Calculated properties

## hydroxylated monoclinic HfO2(-111), with 2.3 terminal OH and 2.3 bridging OH per nm², surface O atom (bonded to Hf, and to Si of the adsorbate; accepting an H bond from O; 0.1 Å above the adsorbate-free surface's top heavy atom) beside reacted SiMe2Cl2 (split into C2H6ClSi (on Hf and O) and Cl (on Hf)), coverage 0.76 per nm²
HSE06 ΔSCF on r2SCAN+rVV10 geometries results
remark: its lab check passed, but had no case like this; other products may be lower
core-level O 1s binding energy (from the vacuum level of the adsorbate-free surface, calibrated to one measured line): 535.77 eV
core-level O 1s binding-energy shift (relative to the substrate's own line): 0.57 eV